{"formula": "Rb4Na2AsP", "sg": "P-6m2", "xc": "HSE06", "computed Eg^dir [eV]": 0.708}
{"formula": "Hf3Zn2In", "sg": "#123", "xc": "HSE06", "E_form [eV atom⁻¹]": -0.15}
{"formula": "PdIn2F6", "sg": "#225", "xc": "WC", "computed bandgap [eV]": 0.85}
{"formula": "Ca3LaFe4C4", "sg": "#107", "xc": "PET-OMat-S (machine-learned potential)", "K0 [GPa]": 58}